amorphous Al2O3 with 7.2 F/nm², reaction AlH3* → Al vacancy + AlH3(g) at a top Al atom (originally bonded to 2 O and 2 F), 1.11 nm² surface cell
functional: rev-vdW-DF2//r²SCAN+rVV10
remark: not checked against measurements; a state may be metastable; one patch of a glass that a learned potential made; the surface is metastable, as it has a lower form
desorption energy of the etch product: 1.73 eV

α-AlF3 (01-12) surface with one additional AlF3 unit on it, reaction Al(CH3)* + 2 F* → AlF2(CH3)(g) at the added Al atom (originally bonded to 5 F), 1.92 nm² surface cell
functional: ωB97M-V//r²SCAN+rVV10
remark: not checked against measurements
desorption energy of the etch product: 3.24 eV